{"compound": "clean Cu2O(111)", "system": "surface Cu atom (bonded to 2 O, and to C and Mo of the adsorbate; 0.8 Å below the adsorbate-free surface's top heavy atom) beside intact adsorbed Mo(CO)6, at a coverage of 0.81/nm²", "method": "PBEsol ΔSCF on r2SCAN+rVV10 geometries", "remark": "its lab check passed, but had no case like this; another termination may be more stable; the surface is metastable, as it has a lower form; partly dissociated, with a bond stretched by over 18%; includes a rearrangement of the slab; a bond of the surface opens; less sure for a transition metal in a compound", "core-level Cu 2p3/2 binding-energy shift (relative to the substrate's own line) [eV]": 0.14}
{"compound": "dimerized Si(100) (2×1) with a monolayer of H, one on each dimer atom", "system": "Cu atom (in C5H12CuNO; bonded to O and N, and to 2 Si of the surface) of the adsorbed product of the step Si-H* + Cu(dmap)2 → Si-Cu(dmap)* + Hdmap (dmap = 1-dimethylamino-2-propoxo), at a coverage of 0.85/nm²", "method": "HSE06 ΔSCF on r2SCAN+rVV10 geometries", "remark": "not checked against measurements; the product may have lower forms; less sure for a transition metal in a compound", "core-level Cu 2p3/2 binding-energy shift (relative to Cu bonded to 2 O and 2 C in gaseous Cu(hfac)(vtms)) [eV]": -2.15}